At the DFT (r2SCAN) level, tetragonal NaOSbZr (P4/nmm) shows a theoretical energy gap of 0.2 eV.

At the r2SCAN+U level, tetragonal BaCuFeLaO₅ (P4mm) shows a magnetic moment per atom of 0.0 μB per atom.

According to DFT (r2SCAN), tetragonal CEuNb₂Si₂ (P4/mmm) has a magnetic moment per atom of 1.1 μB per atom.

According to DFT-PBE, rhombohedral lithium tungsten oxide (R3) has a ΔEf of -2.3 eV atom⁻¹. In the lab, Li2WO4 (R-3) shows a formation enthalpy of -1603 kJ/mol.

According to r2SCAN+rVV10, monoclinic LaLu₂NaO₅ (Cm) has a density of 7.31 g/cc, a formation energy with respect to competing phases of 161 meV per atom and a crystal binding energy relative to isolated atoms of 6.56 eV atom⁻¹.

At the hybrid DFT (HSE06) level, orthorhombic AsAuNa₂ (Cmcm) shows a theoretical energy gap of 0.8 eV.

At the DFT (r2SCAN) level, hexagonal MnMo₂N₃ (P6₃/mcm) shows a density of 7.95 g/cc, a crystal binding energy relative to isolated atoms of 5.28 eV atom⁻¹ and a density of states at the Fermi level of 0.28 per eV per atom.

At the DFT-PBE level, orthorhombic BrLi₂N₃ (Ibam) shows a G of 8.6 GPa and an elastic modulus (E) of 23 GPa.